With r2SCAN with HSE06 band edges, we obtain for a F interstitial in cubic F6GaK2Li (Fm-3m) a zero-phonon line (ZPL) for electron capture at q = 0 of 5.45 eV, a Franck–Condon shift for electron capture at charge 0 of 2.73 eV, an average vibrational quantum for electron capture by a centre of charge 0 of 50 meV, a classical electron capture barrier ΔE_b (initial charge 0) of 0.68 eV, an emission peak energy for radiative electron capture in charge state 0 of 2.72 eV and an emission FWHM at 300 K for electron capture in charge state 0 of 1.01 eV. Calculations on the (010) surface of LaLuO3 (Pnma) (ending in half a plane of LaO over O) with DFT (r2SCAN) yield an outward shift δz of outer La atoms with respect to mid-slab of -0.12 Å and an outward shift δz of outer O atoms with respect to mid-slab of -0.05 Å. Calculations on monoclinic Cu4Gd4Rb2S9(20-1) surface (C2/m) (outermost layer S, subsurface S and Cu, from the bulk band edges) with hybrid DFT (HSE06) yield an EA of 3.95 eV. Calculations on monoclinic Ca2GaGeP(100) surface (P21/m) (outermost layer CaP, subsurface Ca) with r2SCAN+rVV10 yield an E_surf of 0.54 J m-2.